Computed values

A Zn atom (bonded to 5 O; 3.97 Å from the defect) at interstitial H (charge +1; as a hydroxyl; nearest metals Zn at 2.5 Å, Zn at 2.5 Å, Zn at 2.5 Å, Zn at 2.6 Å and Zn at 2.8 Å) in amorphous indium gallium zinc oxide with an atomic ratio of In:Ga:Zn = 5:1:6 was studied in DFT-r2SCAN (remark: not checked against measurements; a learned potential made the glass; includes a lasting rearrangement of the glass; without the cell's charged background, about 0.2 eV higher per unit of positive charge; with the core hole its sign may differ), where its initial-state ΔBE(Zn 1s) vs. the Zn mean in the defect-free film equals 0.14 eV and its ΔEB(Zn 1s, initial state) with respect to the same site in the defect-free cell equals 0.07 eV.